First-principles data

At the r2SCAN+rVV10 level, Fm-3m Rh2P(100) on Fm-3m NaCl(100) (remark: this method failed a lab check: work of separation) shows a work of separation of 0.781 J/m².
At the r2SCAN+rVV10 level, a film of rhombohedral Ga2O3(0001) on rhombohedral Ca2AsI(0001) shows a work of separation of 0.246 J/m², a shortest distance across of 2.84 Å and an interface dipole of 0.930 eV.
According to r2SCAN+rVV10, a film of tetragonal Ca2ZnN2(001) on pyrochlore Gd2Ti2O7(100) has a work of separation of 1.63 J/m², a shortest distance across of 1.82 Å and an interface dipole of -1.94 eV.
According to r2SCAN+rVV10 with HSE06 band edges, I4/mmm Ca4Sb2O(001) on Imm2 SrSi6N8(100) has a valence offset (film less substrate) of 2.43 eV and a conduction offset (film less substrate) of -0.644 eV.
As measured, Zr3Al (Pm-3m) has a density of 5.971 g/cm³ (X-ray density). According to r2SCAN, L12 Zr3Al has a density of 5.95 g/cm³, an energy above competing phases of -11 meV/atom, a cohesive energy of 5.48 eV/atom and a states at Fermi level of 0.68 per eV per atom.
At the r2SCAN+rVV10 level, a film of tetragonal AlGaAs2(100) [zincblende (110)] on cubic Si(100) shows a shortest distance across of 2.31 Å.
At the r2SCAN with HSE06 band edges level, Ti5Si3 on BeTe(110) (remark: this method failed a lab check: a barrier's change between two contacts on one III–V crystal; this method failed a lab check: a barrier's change between two nitrides or other such compounds on Si or Ge) shows an electron barrier of 1.34 eV and a hole barrier of 1.06 eV.
According to r2SCAN, Au3Hf/ZrO2 (remark: a learned potential made the glass; this method failed a lab check: effective work function on HfO₂) has an effective work function of 4.08 eV.